Calculated properties

With r2SCAN+rVV10, we obtain for a two-dimensional (2D) nanosheet of Hf2VSnSe8 (hafnium vanadium tin selenide) (No. 10) (1-layer slab) (remark: not the ground state; doubtful: it includes the strain energy of another functional's geometry) a formation energy of -0.96 eV per atom. With BEEF-vdW, we obtain for the Ba-Ca-Zn-Ga compound BaCa2Zn2Ga2 (No. 166) (remark: doubtful: it includes the strain energy of another functional's geometry) a formation energy of -0.35 eV per atom. With DFT-HSE06, we obtain for LaAgGa2 (Cmcm) a formation energy of -0.56 eV per atom. Calculations on Pd6ZnIn5 (C2/m) with BEEF-vdW (remark: doubtful: it includes the strain energy of another functional's geometry) yield a formation energy of -0.46 eV per atom.